| Formula | Symmetry | System | Method | Result |
|---|---|---|---|---|
| ScSrSi₄N₇ | No. 186 | gap: HSE06, wavelength: 589, thickness: 500 | DFT (r2SCAN) | calculated Kane energy of the transition across the least direct gap 0.00 eV |
| HfCaS₃ | No. 62 | - | r2SCAN+rVV10 | formation energy -2.06 eV/atom |